First-principles data

[r2SCAN+rVV10] VSbS₃ in No. 148 (remark: the magnetic order is undecided): magnetization M = 0.4 Bohr magnetons per atom
[r²SCAN] CaZr₂ON₂ in No. 139: magnetization M = 0.0 Bohr magnetons per atom
[r2SCAN+rVV10] KTi12Sn2Bi4Sb8 in P6/mmm: magnetization M = 0.0 Bohr magnetons per atom
[r2SCAN+U] Mg₃Fe₈Ti(SO₄)₈F₈ in No. 1 (remark: the magnetic order is undecided): magnetization M = 0.0 Bohr magnetons per atom
[r²SCAN] Pt4CuAl in Cm: magnetization M = 0.0 Bohr magnetons per atom
[r2SCAN+U] Ir2Mo3O12 in P213: magnetization M = 0.0 Bohr magnetons per atom
[r2SCAN+rVV10] BaTiN2 in Pbca: magnetization M = 0.0 Bohr magnetons per atom
[HSEsol] WO3 in I-42d: magnetization M = 0.0 Bohr magnetons per atom
[r2SCAN+rVV10] CsGe₂Ta₈Te₈ in No. 89: magnetization M = 0.0 Bohr magnetons per atom
[r²SCAN] Zr4Mn3Fe3Co2 in P-6m2: magnetization M = 1.3 Bohr magnetons per atom
[r2SCAN+D4] PtAuSe₄ in No. 10: magnetization M = 0.0 Bohr magnetons per atom
[r²SCAN] Na₄Se₂S in No. 132: magnetization M = 0.0 Bohr magnetons per atom
[r²SCAN] Ta₄C₃Sb₂ in No. 164: magnetization M = 0.0 Bohr magnetons per atom
[r²SCAN] Nb2Ni5Cu in P4/mmm: magnetization M = 0.0 Bohr magnetons per atom
[r²SCAN] Bi₄GeS₈ in No. 216: magnetization M = 0.0 Bohr magnetons per atom
[r²SCAN] Y9Co8Al7 in Pm: magnetization M = 0.0 Bohr magnetons per atom
[r2SCAN+rVV10] ordered GaSb₀.₇₅As₀.₂₅ in No. 31: magnetization M = 0.0 Bohr magnetons per atom
[r2SCAN+rVV10] HgCd₄ZnTe₂Se₄ in No. 1: magnetization M = 0.0 Bohr magnetons per atom
[PBE0] MnAl₃₀GeO₄₈ in No. 1 (remark: the magnetic order is undecided): magnetization M = 0.1 Bohr magnetons per atom
[PBEsol] TaMoB2 in C2/m: magnetization M = 0.0 Bohr magnetons per atom
[r2SCAN+U] La₂MoO₆ in No. 142: magnetization M = 0.0 Bohr magnetons per atom
[r²SCAN] Pb₃TiO₅ in No. 4: magnetization M = 0.0 Bohr magnetons per atom
[r2SCAN+U] PbLa₂O₄ in No. 166: magnetization M = 0.0 Bohr magnetons per atom
[r²SCAN] Cu₇Hf₁₆N₁₆Se₁₂ in No. 160: magnetization M = 0.0 Bohr magnetons per atom